Computed values

[HISS] CaInAlGe2 (#156): average DOS within approximately ±0.2 eV of the Fermi level = 0.035 states/eV per atom
[LAK] Ti2V2GeSi (#99): average DOS within approximately ±0.2 eV of the Fermi level = 0.519 states/eV per atom
[HSE06 hybrid DFT] TiAl3-type VPd3: average DOS within approximately ±0.2 eV of the Fermi level = 0.331 states/eV per atom, electron spin polarization in an energy window around E_F = 14.86 %, maximum spin magnetic moment on a single atom = 1.416 μB
[DFT-LDA] ZnSnBi2 (#160): average DOS within approximately ±0.2 eV of the Fermi level = 0.150 states/eV per atom, average band velocity magnitude at E_F = 6.121 10⁵ m/s, G_VRH = 16.59 GPa, E_Hill = 44.04 GPa, elastic constant C11 = 72.67 GPa, elastic constant C12 = 37.20 GPa
[r2SCAN meta-GGA] Ag3In2 (P-3m1): average DOS within approximately ±0.2 eV of the Fermi level = 0.253 states/eV per atom, intraband plasma frequency ω_p (isotropic average) = 6.541 eV, intraband plasma frequency ω_p (E ∥ ab) = 6.670 eV, c-axis unscreened plasma energy = 6.273 eV, (ρλ)_avg over directions = 14.11 10⁻¹⁶ Ω m², in-plane ρλ product = 13.52 10⁻¹⁶ Ω m²
[HISS] CrFeCoSi (F-43m): average DOS within approximately ±0.2 eV of the Fermi level = 0.410 states/eV per atom, electron spin polarization in an energy window around E_F = 26.95 %, maximum spin magnetic moment on a single atom = 3.274 μB
[r2SCAN meta-GGA] MgLa2 (#63), (001) in-plane biaxial strain of -0.5%: average DOS within approximately ±0.2 eV of the Fermi level = 1.105 states/eV per atom, E_strained − E_unstrained = 0.260 meV per atom, ⟨σ_∥⟩ (tension positive) = -0.269 GPa
[BEEF-vdW] CsCl-type RhIn, under biaxial strain of -3% in the (001) plane, other dimensions fixed: average DOS within approximately ±0.2 eV of the Fermi level = 0.475 states/eV per atom, average band velocity magnitude at E_F = 4.858 10⁵ m/s, E_strained − E_unstrained = 28.95 meV per atom, ⟨σ_∥⟩ (tension positive) = -9.663 GPa
[rev-vdW-DF2] Hf5Pt3 (#115): average DOS within approximately ±0.2 eV of the Fermi level = 0.715 states/eV per atom
[SCAN+rVV10] alpha-zirconium (#194), +1.5% shear deformation between [11-20] and [0001]: average DOS within approximately ±0.2 eV of the Fermi level = 0.934 states/eV per atom, average band velocity magnitude at E_F = 3.278 10⁵ m/s, E_strained − E_unstrained = 0.393 meV per atom, shear stress τ = 0.390 GPa
[DFT (PBEsol)] θ-Ni2Si (P63/mmc): average DOS within approximately ±0.2 eV of the Fermi level = 0.567 states/eV per atom
[DFT (PBEsol)] Ti2GaN (#166), +0.75% shear deformation between [1-100] and [0001]: average DOS within approximately ±0.2 eV of the Fermi level = 0.420 states/eV per atom, average band velocity magnitude at E_F = 3.347 10⁵ m/s, E_strained − E_unstrained = 0.227 meV per atom, shear stress τ = 0.769 GPa